Computed values

- MoP in P-6m2, no. 187, diffusion of interstitial N, fastest diffusion direction, in the (001) plane, p(NH3) = p(H2) = 1 bar, assuming a dilute solution and no compound formation: r²SCAN+rVV10 + harmonic transition-state theory on rescaled r²SCAN geometries and vibrations (remark: not checked against measurements) log10 P (permeability in atoms/m/s, T = 100 °C) -48.8, log10 P (permeability in atoms/m/s, T = 400 °C) -16.4, log10 P (permeability in atoms/m/s, T = 800 °C) -1.2
- Mo2C in Pbcn, no. 60, diffusion of interstitial B, ∥ [001] (fastest axis), P_B2H6 = P_H2 = 1 bar, dilute behavior assumed, formation of compound phases excluded: r²SCAN + harmonic transition-state theory (remark: not checked against measurements; one saddle of the network is mostly a move of host atoms, with an assumed prefactor) log10 P (permeability in atoms/m/s, T = 100 °C) -10.5
- NiSi2 in Fm-3m, no. 225, diffusion of interstitial O, H2O and H2 partial pressures of 1 bar each, dilute-solution approximation, compound formation neglected: r²SCAN + harmonic transition-state theory (remark: not checked against measurements) log10 P (permeability in atoms/m/s, T = 100 °C) -9.6, log10 P (permeability in atoms/m/s, T = 400 °C) 4.0, log10 P (permeability in atoms/m/s, T = 800 °C) 10.4
- Co in P63/mmc, no. 194, diffusion of interstitial S, ferromagnetic, along the fast axis in the (001) plane, 1 bar S2 gas, hypothetical dilute solution without compound formation: r²SCAN + harmonic transition-state theory on rescaled RPBE geometries and vibrations (remark: not checked against measurements; this functional tends to overestimate metals' moments) log10 P (permeability in atoms/m/s, T = 100 °C) -17.3, log10 P (permeability in atoms/m/s, T = 400 °C) -1.5, log10 P (permeability in atoms/m/s, T = 800 °C) 6.0
- Ta5N6 in P63/mcm, no. 193, diffusion of interstitial C, C on the N site with that N atom displaced, fastest direction, in the (001) plane, 1 bar each of CH4 and H2, dilute limit, no compound formation: r²SCAN + harmonic transition-state theory (remark: not checked against measurements; the real crystal is probably full of vacancies, unlike this ideal one) log10 P (permeability in atoms/m/s, T = 100 °C) -78.3, log10 P (permeability in atoms/m/s, T = 400 °C) -30.7, log10 P (permeability in atoms/m/s, T = 800 °C) -8.4
- Os in P63/mmc, no. 194, diffusion of interstitial F, ∥ [001] (fastest axis), P_HF = P_H2 = 1 bar, dilute behavior assumed, formation of compound phases excluded: r²SCAN+rVV10 + harmonic transition-state theory on rescaled r²SCAN geometries and vibrations (remark: not checked against measurements; reaching this path from the most stable site may cost more) log10 P (permeability in atoms/m/s, T = 100 °C) -101.3, log10 P (permeability in atoms/m/s, T = 400 °C) -48.2, log10 P (permeability in atoms/m/s, T = 800 °C) -23.5
- Ta2C in P-3m1, O migration by the interstitial mechanism, in the fastest direction, within the (001) plane, under 1 bar each of H2O and H2, as if the solution stayed dilute and no compound formed: RPBE + harmonic transition-state theory on rescaled r²SCAN geometries and vibrations (remark: not checked against measurements; one saddle of the network is mostly a move of host atoms, with an assumed prefactor) log10 P (permeability in atoms/m/s, T = 100 °C) -8.7, log10 P (permeability in atoms/m/s, T = 400 °C) 4.1, log10 P (permeability in atoms/m/s, T = 800 °C) 10.2
- Ta4N5 in I4/m, no. 87, diffusion of interstitial O, parallel to [001] (fastest direction), O2 pressure of 1 bar, dilute-solution approximation, ignoring compound precipitation: PBEsol + harmonic transition-state theory on rescaled r²SCAN geometries and vibrations (remark: not checked against measurements) log10 P (permeability in atoms/m/s, T = 100 °C) -22.0, log10 P (permeability in atoms/m/s, T = 400 °C) -4.4, log10 P (permeability in atoms/m/s, T = 800 °C) 3.9
- Ni2Si in Pnma, no. 62, diffusion of interstitial Cl, ∥ [010] (fastest axis), P_HCl = P_H2 = 1 bar, dilute behavior assumed, formation of compound phases excluded: RPBE + harmonic transition-state theory on rescaled r²SCAN geometries and vibrations (remark: not checked against measurements; the small cell strains the interstitial, raising its energy; the small cell strains the saddle, raising its energy; an unconverged hop may be higher) log10 P (permeability in atoms/m/s, T = 100 °C) -80.4, log10 P (permeability in atoms/m/s, T = 400 °C) -37.0, log10 P (permeability in atoms/m/s, T = 800 °C) -16.8
- Ni2Al3 in P-3m1, Ar migration by the interstitial mechanism, in the fastest direction, within the (001) plane, under 1 bar of Ar, as if the solution stayed dilute and no compound formed: RPBE + harmonic transition-state theory on rescaled r²SCAN geometries and vibrations (remark: not checked against measurements; one saddle of the network is mostly a move of host atoms, with an assumed prefactor; reaching this path from the most stable site may cost more) log10 P (permeability in atoms/m/s, T = 100 °C) -87.5, log10 P (permeability in atoms/m/s, T = 400 °C) -41.7, log10 P (permeability in atoms/m/s, T = 800 °C) -20.4
- Ni3Al in Pm-3m, no. 221, diffusion of interstitial S, at 1 bar S2, assuming a dilute solution and no compound formation: RPBE + harmonic transition-state theory on rescaled r²SCAN geometries and vibrations (remark: not checked against measurements; run without spin, though r2SCAN would give the crystal moments) log10 P (permeability in atoms/m/s, T = 100 °C) -13.7, log10 P (permeability in atoms/m/s, T = 400 °C) 0.3, log10 P (permeability in atoms/m/s, T = 800 °C) 6.9
- NiAl in Pm-3m, no. 221, diffusion of interstitial He, in a 1 bar helium atmosphere, treated as a dilute solid solution with no compound phases: r²SCAN+rVV10 + harmonic transition-state theory on rescaled r²SCAN geometries and vibrations (remark: not checked against measurements; rough, as the barrier is comparable to kT) log10 P (permeability in atoms/m/s, T = 100 °C) -52.2, log10 P (permeability in atoms/m/s, T = 400 °C) -21.5, log10 P (permeability in atoms/m/s, T = 800 °C) -7.2
- Au in Fm-3m, no. 225, diffusion of interstitial N, NH3 and H2 partial pressures of 1 bar each, dilute-solution approximation, compound formation neglected: PBEsol + harmonic transition-state theory on rescaled r²SCAN geometries and vibrations (remark: the same calculation in r2SCAN missed its lab check on diffusivities) log10 P (permeability in atoms/m/s, T = 100 °C) -46.8, log10 P (permeability in atoms/m/s, T = 400 °C) -15.2, log10 P (permeability in atoms/m/s, T = 800 °C) -0.3
- Ni3Si in Pm-3m, no. 221, diffusion of interstitial Cl, HCl and H2 partial pressures of 1 bar each, dilute-solution approximation, compound formation neglected: RPBE + harmonic transition-state theory on rescaled r²SCAN geometries and vibrations (remark: not checked against measurements; the small cell strains the interstitial, raising its energy; the small cell strains the saddle, raising its energy; reaching this path from the most stable site may cost more) log10 P (permeability in atoms/m/s, T = 100 °C) -80.0, log10 P (permeability in atoms/m/s, T = 400 °C) -36.7, log10 P (permeability in atoms/m/s, T = 800 °C) -16.5
- WSi2 in I4/mmm, P migration by the interstitial mechanism, on the way P takes a site of Si and pushes that atom out, in the fastest direction, along [001], under 1 bar each of PH3 and H2, as if the solution stayed dilute and no compound formed: r²SCAN + harmonic transition-state theory (remark: not checked against measurements; reaching this path from the most stable site may cost more) log10 P (permeability in atoms/m/s, T = 100 °C) -81.3, log10 P (permeability in atoms/m/s, T = 400 °C) -34.5, log10 P (permeability in atoms/m/s, T = 800 °C) -12.6
- TiC in Fm-3m, no. 225, diffusion of interstitial S, resting configuration: S substitutes for C and expels it, in S2 gas at 1 bar, ideal dilute solution without compound formation: r²SCAN + harmonic transition-state theory (remark: not checked against measurements; the lowest interstitial has a host atom off its site, which may take a high barrier to reach; in the undisturbed crystal it would dissolve less, bind to vacancies much more strongly and perhaps move faster; a lower path may have been missed; reaching this path from the most stable site may cost more) log10 P (permeability in atoms/m/s, T = 100 °C) -92.3, log10 P (permeability in atoms/m/s, T = 400 °C) -43.4, log10 P (permeability in atoms/m/s, T = 800 °C) -20.6